| Compound | Space group | Case | Theory | Remark | Result | observed |
|---|---|---|---|---|---|---|
| Mg$_2$Cd$_3$Te$_5$ | I-4m2, no. 119 | - | DFT-r2SCAN | doubtful: two programs disagree under PBEsol | mean linear thermal expansion coefficient at 300 K 4.792 10⁻⁶/K | - |
| SrRuZn | P-6m2 | - | DFT-r2SCAN | - | volume 23 Å³ per atom | - |
| Zn$_2$SSe | Pmc2$_1$, no. 26 | - | PET-OMat-S+D3(BJ) (machine-learned potential) | - | formation energy -0.8 eV per atom | - |
| MgIrNi$_2$C | P4/mmm, no. 123 | - | PET-OMat-S (machine-learned potential) | - | bulk modulus 188 GPa | - |
| Ru$_6$Zn$_2$SiGe$_3$ | I4mm, no. 107 | - | DFT-PBEsol | - | density of states within about 0.4 eV of the Fermi level 0.638 states/eV per atom; shear modulus (Hill average) 87.20 GPa; Young's modulus (Hill average) 232.0 GPa; highest zone-centre vibration of the computed cell 309.8 cm⁻¹; Poisson's ratio (Hill average) 0.330; longitudinal speed of sound in a polycrystal 5.775 km/s | - |
| Ti$_4$Pt$_4$Sn$_3$Si | P-43m, no. 215 | - | LAK | - | hole mass (harmonic mean over directions) 0.684 m_e | - |
| NbAu | Pmma, no. 51 | lattice parameters set to NbPt values | SevenNet-0 (machine-learned potential) | - | lowest optical phonon at the zone centre (negative if imaginary) 45.16 cm⁻¹ | - |
| SO2 | P212121 | at 8 GPa | r2SCAN+D3(BJ) | - | lattice constant a 3.739 Å; lattice constant b 5.093 Å; lattice constant c 7.911 Å; density 2.824 g/cm³; mean distance to the nearest neighbour 1.443 Å; shortest distance from O to its first shell of neighbours 1.438 Å | SO2 (phase not stated) at ambient pressure: density = 1.928 g/cm³ (82 K) |